Simulation summary

crystal  system  theory  remark  relative energy (wurtzite phase = 0) [meV per formula unit]
zb-Al0.67Sc0.33N with 18.8% of the cations replaced by Mg and 6.25% of the N sites left vacant for charge compensation  stress-free, Al23Sc16Mg9N45 SQS supercell, one configuration  r2SCAN+rVV10  not checked against measurements  138.7